Pt5Ag6 (Cm), Pd substituting for Pt (next to 8 Ag and 4 Pt), 1 in 15 / HSE06 / density of states within about 0.4 eV of the Fermi energy: 0.351 states/eV per atom
B₂Nb₃Ru₅ (P4/mbm), Oᵢ⁰ center, cell size N_atoms = 40 / HSE06 / density of states within about 0.4 eV of the Fermi energy: 0.170 states/eV per atom